Calculations on As2 Ge1 Sr5 in Cmcm, No. 63 with r²SCAN yield a formation enthalpy of -1.1 eV per atom. Calculations on Cu3 O4 Zr1 in P-1, No. 2 with r²SCAN yield a volume of 12 Å^3/atom. Calculations on Ge1 Se3 Tl1 in P3_1, No. 144 with r²SCAN yield a ρ of 5.67 g/cc, an E_compound − E_competing phases of 32 meV per atom and a cohesion energy of 3.06 eV per atom. With r2SCAN+rVV10, we obtain for orthorhombic Ag2SO4 a magnetic moment of 0.0 μB/atom. Calculations on Ge2 Sc3 in Pnma, No. 62 with r²SCAN yield a formation enthalpy of -0.8 eV per atom. With r²SCAN, we obtain for Fe1 O4 Ru1 in Cmmm, No. 65 a formation enthalpy of -1.3 eV per atom. Calculations on MnGeN2 in Pna21 with derived from the RPA on the volume (on r2SCAN's orbitals) yield a mass density ρ within the random phase approximation (RPA) of 5.37 g/cc. In experiments on it, the density is 5.388 g/cm³ (MgGeN2 type, orthorhombic, calculated from unit cell). With HSE06+D3, we obtain for Ge1 Mn1 O6 Te1 in P321, No. 150 a volume of 11 Å^3/atom. With PBEsol+DMFT at 600 K with a fixed double counting, paramagnetic, we obtain for Fe5 Si3 in P4/mmm, No. 123 (double counting: fixed, bands: pbesol, kelvin: 600) a DMFT-calculated electronic gap of the paramagnet of 0.0 eV, a mass enhancement m*/m from DFT+DMFT of 2.51, a linear specific-heat coefficient γ (DMFT, per f.u.) of 121.5 mJ/(mol K²), a largest long-lived local moment of the paramagnet along a single axis from dynamical mean-field theory of 1.07 μB and a largest instantaneous local magnetic moment along one axis from DMFT of 1.96 μB. Experimentally, Fe5 Si3 (P63/mcm) has a band gap of 0 eV (metallic, no gap). With r2SCAN+rVV10, we obtain for Bi6 Mg10 Mn1 Te2 in P3m1, No. 156 an E_compound − E_competing phases of 35 meV per atom. With r2SCAN+rVV10, we obtain for Ga2 Se5 Ta1 in P1, No. 1 a largest atomic magnetic moment of 0.26 μB, a magnetic polarization J of 0.00 T, a modulus of the electron spin polarization P(EF) of 0.00 % and a FM stabilisation energy against the most favourable competing order of -19 meV per magnetic atom. With r2SCAN+rVV10, we obtain for Bi1 Cu1 Sb2 in P3, No. 143 a magnetic moment of 0.0 μB/atom.